First-principles data

- scandium gallium aluminum oxide (ScGa2AlO6) (Cm): GGA-PBEsol (remark: doubtful) orientationally averaged effective hole mass (harmonic average) 4.325 m₀